Simulation summary

(11-20) SrAlSiH surface (P3m1), 12.6 Å thick film
functional: HSE06
calculated direct gap Eg,dir: 1.540 eV

MnFe7Pt3Ni3 (P4mm)
functional: r2SCAN
remark: doubtful: the cell is unstable against strain in DFT
bulk elastic modulus: 186 GPa

K2MgCl2I2 (I4/mmm), S substituting for Cl, 1 in 10
functional: HSE06
calculated largest spacing between adjacent energy levels near the Fermi level: 2.829 eV
calculated E_gap (HOMO-LUMO): 1.714 eV
total magnetization of the cell: 1 μB
largest single-site spin moment (m_max): 0.607 μB

AgP2VS6, Zn_P center in a sheet, 1 out of 4
functional: PBEsol
remark: not the ground state; doubtful
E_vac − EF: 5.7 eV

Ruddlesden-Popper Ba2SnO4 (I4/mmm), Rh_Sn center, 1 out of 5
functional: HSE06
calculated E_gap (HOMO-LUMO): 1.832 eV
total magnetization of the cell: 1 μB
largest single-site spin moment (m_max): 0.692 μB

Al5Se8 (F-43m), (001) surface, 15.6 Å film
functional: LDA
E_vac − EF: 5.6 eV

TiMo2Ge6 (C222)
functional: PBEsol
electronic DOS in a window of about ±0.4 eV centered on the Fermi energy: 0.406 states/eV per atom

Al2SbBi, (110) film, about 9 Å thick, with P for the outermost Bi
functional: r2SCAN
electron affinity: 4.1 eV